## Sc8Ni2Rh [C2/m]
r²SCAN results
Sc 3d electron count per atom (filled states): 1.9
occupied Sc 3d band centre relative to EF: -1.37 eV
Ni 3d electron count per atom (filled states): 8.8
occupied Ni 3d band centre relative to EF: -2.06 eV
Rh 4d electron count per atom (filled states): 8.4
occupied Rh 4d band centre relative to EF: -2.90 eV

## ordered Hf0.5Ti0.5S2 [P2/m]
r2SCAN+rVV10 results
shear modulus: 28.8 GPa
elastic modulus: 69.7 GPa
Poisson's coefficient ν: 0.21
crystal density: 4.71 g/cm³
incompressibility K: 31.2 GPa
universal anisotropy index A^U: 4.7

## BaPtZn2Ge [I4mm]
r²SCAN results
dNN(Pt–Ge): 2.54 Å
dNN(Pt–Zn): 2.62 Å
dNN(Ba–Ge): 3.41 Å

## Ag5In [C2/m]
r²SCAN results
real permittivity ε′ at 633 nm: -16
imaginary permittivity ε″ at 633 nm: 5.5

## Hf3Zr6O [Cmc2_1]
r²SCAN results
DOS at EF with SOC: 0.54 per eV per atom
cohesive energy with SOC: 6.04 eV/atom

## Ba2Cu3AgAs4 [P-4m2]
r²SCAN results
atomic volume: 21 Å^3/atom

## Sr2Cu2S3 [C2/m]
r²SCAN results
mh* (∥ b): 0.70 m_0
hole effective mass mh* at 3° from the (100) normal: 1.3 m_0
m* of holes at 3° from the c-axis: 3.3 m_0

## ruthenium tetracarbonyl [Ibam]
r2SCAN+rVV10 results
dNN(C–O): 1.14 Å
dNN(Ru–C): 1.93 Å

## Mg3PdBi [P2_1/m]
r²SCAN results
Bi quadrupolar coupling magnitude: 411 MHz
highest ν_NQR(Bi): 67.1 MHz

## La6Co13Sb [I4/mcm]
r²SCAN results
ΔHf: -0.2 eV/atom

## Na2CuHgF8 [P-1]
r²SCAN results
energy above hull (E_hull): 36 meV atom⁻¹
cohesive energy (E_coh): 3.12 eV/atom
crystal density: 4.82 g/cm³
formation energy per atom including spin-orbit coupling: -1.998 eV/atom

## Y2Fe3Ge5 [Ibam]
r²SCAN results
Y 4d electron count per atom (filled states): 2.2
occupied Y 4d band centre relative to EF: -2.95 eV
Fe 3d electron count per atom (filled states): 6.9
occupied Fe 3d band centre relative to EF: -2.27 eV
Ge 4s electron count per atom (filled states): 1.4
occupied Ge 4s band centre relative to EF: -9.14 eV